Calculated properties

crystal	case	method	remark	reverse H/D kinetic isotope effect at 125 °C	reverse H/D kinetic isotope effect at 400 °C
Ge dangling bond back-bonded to two Ge and one O near the HfO2/Ge(001) interface	0.4 Å into the Ge from interface 2, the lower (001) face of Ge against HfO2, total charge 0, reaction: among the atoms of Ge-H + HF, a step that breaks Ge-H, O-Hf, Hf-O, O-H and Hf-F and forms Ge-F, Hf-O and H-H	r2SCAN + harmonic transition-state theory	one path at one site in one model; a more direct path may be much lower; an end point may not be fully relaxed; may include a change elsewhere in the stack; more than one step, with one saddle converged; only H's modes are counted; no tunnelling; not checked against measurements	2.1	2.0
an O vacancy near the interface of amorphous ZrO2 on amorphous Al2O3	0.6 Å into the amorphous ZrO2 from interface 1, total charge +2, reaction: H in the O vacancy + H on a nearby anion → the vacancy + H2	r2SCAN + harmonic transition-state theory	one path at one site in one model; the products have a lower arrangement; only H's modes are counted, with one too many at the saddle; no tunnelling; not checked against measurements	1.9	1.6
Ge DB (Si3≡Ge•) near the relaxed-Si0.75Ge0.25(001)/SiO2 interface	0.5 Å into the Si0.75Ge0.25 from interface 2, total charge 0, reaction: Ge• + HF → Ge-F + H	r2SCAN + harmonic transition-state theory	one path at one site in one model; the released atom ends up bonded, not free; the products have a lower arrangement; only H's modes are counted, with one too many at the saddle; no tunnelling; not checked against measurements	1.3	1.2
N vacancy near the interface of a Si3N4 layer on the polar faces of Al0.25Ga0.75N	5.9 Å into the Al0.25Ga0.75N from interface 2, the N face, (000-1), of Al0.25Ga0.75N against Si3N4, total charge +1, reaction: the N vacancy + H2 → 2 H on its cations	r2SCAN + harmonic transition-state theory	one path at one site in one model; only H's modes are counted, with one too many at the saddle; no tunnelling; not checked against measurements	0.6	0.7
an In dangling bond (backed by two P and one O) near the interface of Al2O3 on In-terminated InP(001)	0.4 Å into the InP from interface 2, the lower cation-terminated (001) face of InP against Al2O3, total charge 0, reaction: In-H + H′2 → In-H′ + HH′	r2SCAN + harmonic transition-state theory	one path at one site in one model; the products have a lower arrangement; only H's modes are counted; no tunnelling; not checked against measurements	2.4	2.1
near-interfacial V_O center in the Al2O3 (amorphous)/β-Ga2O3(-201) stack	0.7 Å into the amorphous Al2O3 from interface 2, total charge +2, reaction: H in the O vacancy + H on a nearby anion → the vacancy + H2	r2SCAN + harmonic transition-state theory	one path at one site in one model; only H's modes are counted, with one too many at the saddle; no tunnelling; not checked against measurements	1.8	1.5